Computed values

At the r2SCAN+rVV10 level, trigonal CdAgTlSe$_{2}$ (P3m1) shows a formation energy of -0.4 eV/atom.

At the r2SCAN+U level, LuIG (Fe$_{5}$Lu$_{3}$O$_{12}$) shows a formation energy of -2.5 eV/atom.

At the r2SCAN+rVV10 level, BaYAgSe3 (Cmcm) shows a density of 5.92 g/cm³, an energy above competing phases of -22 meV/atom and a cohesive energy of 4.79 eV/atom.

At the r2SCAN+rVV10 level, rhombohedral ScNdRb$_{2}$Se$_{4}$ (R-3m) shows a density of 4.68 g/cm³.

At the r2SCAN level, rhombohedral ZnNi$_{2}$La (R-3m) shows a formation energy of -0.3 eV/atom.

At the r2SCAN level, monoclinic Pb$_{4}$PdCs$_{4}$ (C2/c) shows a density of 6.09 g/cm³, an energy above competing phases of -1 meV/atom and a cohesive energy of 2.39 eV/atom.

At the r2SCAN level, InIrS (Pmn21) shows a density of 10.15 g/cm³, an energy above competing phases of 74 meV/atom and a cohesive energy of 4.56 eV/atom.

At the r2SCAN level, orthorhombic barium digermanide (Imma) shows a formation energy of -0.6 eV/atom.

According to r2SCAN+U, orthorhombic Mn$_{2}$LiF$_{6}$ (Cmmm) has a density of 3.68 g/cm³, an energy above competing phases of 20 meV/atom and a states at Fermi level of 0.13 per eV per atom.

According to r2SCAN+rVV10, monoclinic ThLa$_{3}$PSe$_{5}$ (P2$_{1}$/m) has a formation energy of -2.2 eV/atom.

At the r2SCAN+D4 level, (PSCl3)(SCl3)(PCl6) (P3) shows a magnetic moment of 0.0 μB/atom.

At the r2SCAN+rVV10 level, trigonal indium antimonide (P-3m1) shows a density of 5.61 g/cm³, an energy above competing phases of 54 meV/atom, a cohesive energy of 2.87 eV/atom and a states at Fermi level of 0.03 per eV per atom. In experiments on InSb (zincblende, F-43m), the density is 5774 kg/m³ (300 K) and the cohesive energy is 2.8 eV per atom.

According to HSE06, La2Ti2Ge2O11 (Cm) has a calculated band gap of 4.2 eV.

At the r2SCAN+U level, Ca3Mn2Si3O12 (I41/a) shows a shear modulus of 64 GPa and a Young's modulus of 167 GPa.

According to PBE, hexagonal Ta$_{2}$BAs (P6$_{3}$/mmc) has a bulk modulus of 204 GPa.

According to r2SCAN, PrYS3 (R32) (remark: 4f moments left out) has a magnetic moment of 0.0 μB/atom.

At the r2SCAN level, trigonal V$_{2}$CH (P3m1) shows a density of 5.49 g/cm³, an energy above competing phases of -37 meV/atom, a cohesive energy of 5.35 eV/atom and a states at Fermi level of 0.45 per eV per atom.

At the r2SCAN level, GdMo6S8 (R-3) shows a formation energy of -1.1 eV/atom.

At the HSE06 level, monoclinic SnAl$_{2}$Te$_{4}$ (C2/c) shows a calculated band gap of 2.0 eV.

According to r2SCAN+U, triclinic AgCoS$_{2}$O$_{8}$ (P-1) has a volume of 12 Å³/atom.

According to PBE, orthorhombic cesium orthoborate (Cmcm) has a formation energy of -1.9 eV/atom.

According to r2SCAN+D3, triclinic SbSeOF$_{7}$ (P1) has a formation energy of -2.1 eV/atom.

At the r2SCAN level, tetragonal ZnRhGe (P4/nmm) shows a volume of 16 Å³/atom.

At the PBE level, LaNi2Sn2 (P21/m) shows an energy above competing phases of -22 meV/atom.